Simulation summary

tetragonal NbW2Au3 [P4/mmm, No. 123]
functional: WC
near-Fermi-level density of states (DOS, window half-width ≈ 0.2 eV): 0.815 states/eV per atom